DFT (PBEsol) gives a two-dimensional crystal of TaMoSe4 a work function of 5.5 eV.

DFT (PBEsol) predicts that a sheet of HfSnS2Se2 (+1.5% uniaxial strain along a shortest lattice vector, other dimensions held) (remark: doubtful) has a work function of 5.9 eV.

DFT (LDA) gives a two-dimensional crystal of ZnSiS3 (remark: doubtful) a work function of 5.3 eV.

DFT (PBE) predicts that a two-dimensional crystal of TiSn2Se6 (uniaxial Δa/a0 = +1.5%, with a the shortest lattice vector) has a work function of 5.7 eV.

DFT (PBE) gives a two-dimensional crystal of TaSe2 a work function of 5.4 eV.

DFT (PBEsol) predicts that a two-dimensional crystal of VSnSe4 (uniaxial strain of +2% in the sheet plane, transverse to the shortest primitive vector, no Poisson relaxation) has a work function of 5.5 eV.

DFT (PBE) predicts that a sheet of WReS3Se (+1.5% uniaxial strain in its plane, at right angles to a shortest lattice vector) (remark: doubtful) has a work function of 4.5 eV.

DFT (LDA) predicts that a sheet of SnMoSe4 has a work function of 5.4 eV.

DFT (LDA) gives a two-dimensional crystal of Sn2Ge2S4TeSe3 (in-plane strain: -1.6%, biaxial) (remark: doubtful) a work function of 5.6 eV.

DFT (PBE) gives a two-dimensional crystal of HfZrSe10 a work function of 4.9 eV.

DFT (PBEsol) gives a two-dimensional crystal of CuSnO2 (in-plane strain: -0.75%, biaxial) (remark: doubtful) a work function of 5.0 eV.

PBE0 gives a sheet of Fe2SSe (remark: doubtful: the k-mesh, or the interpolation on it, may be too coarse) a work function of 4.7 eV.

DFT (LDA) predicts that a sheet of AuGaSSe (remark: doubtful) has a work function of 6.0 eV.

DFT (PBE) predicts that a two-dimensional crystal of ZrSnTe4 has a work function of 5.3 eV.

DFT (LDA) predicts that a two-dimensional crystal of TaMoSe3Te (remark: doubtful) has a work function of 5.6 eV.

DFT (r2SCAN) gives a sheet of NbW3Se8 a work function of 5.4 eV.

DFT (PBE) predicts that a two-dimensional crystal of FeGa2S4 (in-plane strain: +0.75%, biaxial) has a work function of 4.2 eV.

revPBE predicts that a two-dimensional crystal of Ta2Se3S (remark: doubtful) has a work function of 5.4 eV.

r2SCAN+SOC predicts that a sheet of ReSeTe (remark: doubtful) has a work function of 4.4 eV.

WC gives a two-dimensional crystal of ZrSeTe (uniaxial strain of +2% in the sheet plane, transverse to the shortest primitive vector, no Poisson relaxation) (remark: doubtful) a work function of 4.9 eV.

DFT (PBE) predicts that a two-dimensional crystal of VSSe (remark: doubtful) has a work function of 5.4 eV.

DFT (r2SCAN) predicts that a sheet of HfZrSe2Te2 has a work function of 5.1 eV.

DFT (PBEsol) predicts that a sheet of ZrTe5 has a work function of 4.5 eV.

RPBE predicts that a two-dimensional crystal of WTaTe4 has a work function of 4.7 eV.

DFT (r2SCAN) predicts that a sheet of ReSSe (remark: doubtful) has a work function of 4.2 eV.

DFT (PBE) gives a two-dimensional crystal of MoSnS2Te2 (lattice parameters set to MoReS2Te2 values) (remark: doubtful) a work function of 4.6 eV.

DFT (PBE) gives a sheet of WMoS4 (+0.5% uniaxial strain in its plane, at right angles to a shortest lattice vector) a work function of 5.8 eV.

DFT (LDA) gives a two-dimensional crystal of C (uniaxially strained in-plane by +1.5%, normal to a shortest lattice vector) (remark: doubtful) a work function of 4.7 eV.

WC gives a two-dimensional crystal of ZrSnS2Se2 a work function of 6.0 eV.

DFT (PBEsol) gives a two-dimensional crystal of Hf2SSe2Te (remark: doubtful) a work function of 5.0 eV.

hybrid DFT (HSE06) gives a two-dimensional crystal of ScGeInTe4 (remark: doubtful: this k-mesh is coarse for a metal) a work function of 5.2 eV.

DFT (PBE) gives a sheet of TiSSe a work function of 5.5 eV.